Co₂Zn₃Y in Cmmm by WC => magnetization M 0.31 μ_B/atom
Ti₃ZrC₄ in I4/mmm by GAM => E_f -0.19 eV atom⁻¹
Ru₂W₂GeSi₇ in P4mm by GGA-PBEsol => theoretical energy gap 0.00 eV
TaWN2 in P31m by GGA-PBEsol => density ρ 14.86 g/cc, average nearest-neighbour interatomic distance 2.054 Å, cell parameter a 5.140 Å, cell length c 5.755 Å, first-shell ⟨d⟩ at the W site 2.097 Å
WNb₃ in Pm3̄n, shear strain of +3.38% between the [001] and [110] directions by HSE (remark: without LO-TO splitting) => maximum zone-center phonon frequency (no LO-TO splitting) 250 1/cm
La2Sn2S3OCl2 in Pm by GGA-PBEsol => E_f -1.74 eV atom⁻¹
LaPt2Ge2 in I4/mmm, on the lattice of LaFe2Ge2 by GGA-PBEsol => theoretical energy gap 0.00 eV [experiment: unstrained LaPt2Ge2 (P21/c): band gap = 0 eV (a metal, no gap)]
AlGa₄P₃As₂ in Imm2 by MACE-MPA-0 (machine-learned potential) => θ_D^el 373.6 K
GaAlBNAs2 in Cm by r²SCAN => theoretical energy gap 0.00 eV
Al₆PdY₂ in P3̄m1 by r²SCAN => N(E) within ~0.2 eV of E_F 0.440 states/eV per atom
AlSc₂YN₄ in Cmmm, +3.6% (010) biaxial strain by r²SCAN => E_strain 26.70 meV per atom, direction-averaged in-plane stress σ_ip (positive for tension) 9.578 GPa
Al₂GaScN₄ in Cmmm by r2SCAN+rVV10 => theoretical minimum direct energy gap 2.734 eV
Cu₂SrO₂ in I4₁/amd, uniaxial strain ε = -0.8% along [110] by r²SCAN => wavenumber of the lowest-lying optical phonon at the Brillouin zone centre (negative if imaginary) 56.11 1/cm, orientationally averaged electronic relative permittivity ε_r,∞ 5.568, zero-frequency electronic refractive index (directional average) 2.360
Hf₃SSeTe₄ in P3m1 by rVV10 => E_f -0.99 eV atom⁻¹
Al4Te3SeAt4 in P1, at 1 GPa by rVV10 => average volume per atom 34.7 Å^3/atom
rubidium cyanamide in C2/m by r²SCAN => E_f -0.61 eV atom⁻¹